TiSi2-type TiGe2 (-1% biaxial strain in the (001) plane) was studied in PET-MAD-S 1.6 (machine-learned potential) (remark: without LO-TO splitting), where its highest zone-center phonon equals 304 cm⁻¹.
Within r2SCAN+D3(BJ), Se2I (C2/m) (remark: without LO-TO splitting) is found to have a highest zone-center phonon of 246 cm⁻¹.
Au2HfMg (Fm-3m) (on the lattice of MgHfPd2) was studied in r2SCAN (remark: without LO-TO splitting), where its highest zone-center phonon equals 275 cm⁻¹.
Within PBEsol, Mg3Zr2 (R-3m) (remark: without LO-TO splitting) is found to have a highest zone-center phonon of 247 cm⁻¹.
Within r2SCAN, Cu4Ni (I4/m) (on the lattice of TiCu4) (remark: without LO-TO splitting) is found to have a highest zone-center phonon of 197 cm⁻¹.
Within r2SCAN, AuTa (Cmcm) (remark: without LO-TO splitting) is found to have a highest zone-center phonon of 176 cm⁻¹.
Within r2SCAN+rVV10, Pt2SnSSe5 (P3m1) (remark: without LO-TO splitting) is found to have a highest zone-center phonon of 312 cm⁻¹.
Within LDA, AgCsPo (P4/nmm) (+3% biaxial strain in the (001) plane, other dimensions held) (remark: without LO-TO splitting) is found to have a highest zone-center phonon of 89 cm⁻¹.
Within PBEsol, L1₁-ordered CuPt (+1.5% biaxial strain in the (11-20) plane) (remark: without LO-TO splitting) is found to have a highest zone-center phonon of 226 cm⁻¹.
Within PBEsol, AgNi7 (P4/mmm) (on the lattice of AgCu7) (remark: without LO-TO splitting) is found to have a highest zone-center phonon of 251 cm⁻¹.
Li2RbSbBr6 (R-3) was studied in vdW-DF-cx (remark: without LO-TO splitting), where its highest zone-center phonon equals 317 cm⁻¹.
Within r2SCAN, Ga7NSb6 (I-4m2) (on the lattice of Ga7NAs6) (remark: without LO-TO splitting) is found to have a highest zone-center phonon of 388 cm⁻¹.
Within PET-MAD-S 1.6 (machine-learned potential), Sn3TiS6Se2 (R-3m) (remark: without LO-TO splitting) is found to have a highest zone-center phonon of 338 cm⁻¹.
Within PBEsol, HfPtCuIn (F-43m) (remark: without LO-TO splitting) is found to have a highest zone-center phonon of 157 cm⁻¹.
Within rVV10, Ga2Se2Te (R-3m) (+1% biaxial strain in the (0001) plane, other dimensions held) (remark: without LO-TO splitting) is found to have a highest zone-center phonon of 209 cm⁻¹.
WRu3Si4 (R3) was studied in PBEsol (remark: without LO-TO splitting), where its highest zone-center phonon equals 435 cm⁻¹.